According to a mean-field microkinetic model on optB88-vdW//rev-vdW-DF2 (worse than guessing on published processes), three-step thermal Ru ALD (Ru(DMBD)(CO)<sub>3</sub> → O<sub>3</sub> → H<sub>2</sub>) on Ru(10-15) (doses: 10 Pa for 2 s then 100 Pa for 10 s then 100 Pa for 10 s, with 5 s purges, dmbd: 2,3-dimethylbutadiene) (remark: this model missed its lab check; every site acts as a step edge in the model; the precursor already loosens a ligand as it lands; the model has no sink for the precursor's carbon, so any that stays limits growth; no sign that the precursor is stable; the window has gaps) has a T<sub>max</sub> of the ALD window (temperature scan from 50 to 400 °C) of 400 °C.

According to a mean-field microkinetic model on r2SCAN+rVV10//rev-vdW-DF2 (worse than guessing on published processes), thermal ALD of Ir on Ir(100) from Ir(hfac)(CO)2, then O2, then H2 (doses: 10 Pa for 2 s then 100 Pa for 10 s then 100 Pa for 10 s, with 5 s purges, hfac: hexafluoroacetylacetonate) (remark: this model missed its lab check; the model has no sink for the precursor's carbon, so any that stays limits growth; no sign that the precursor is stable; the window has gaps) has a T<sub>max</sub> of the ALD window (temperature scan from 50 to 400 °C) of 400 °C.

According to a mean-field microkinetic model on rev-vdW-DF2 (worse than guessing on published processes), thermal ALD of Ni on Ni(111) from Ni(dmap)2, then NH3 (doses: 10 Pa for 2 s then 100 Pa for 10 s, with 5 s purges, dmap: 1-dimethylamino-2-propoxide) (remark: this model missed its lab check; may miss an oxide, with no Hubbard U; the model has no sink for the precursor's carbon, so any that stays limits growth; no sign that the precursor is stable; saturation is unsure, as dense layers rebuild the surface; rests on which adsorbates are assumed to crowd each other; the precursor may go on decomposing, so the real window may end far lower; the film may be impure) has a T<sub>max</sub> of the ALD window (temperature scan from 50 to 400 °C) of 325 °C.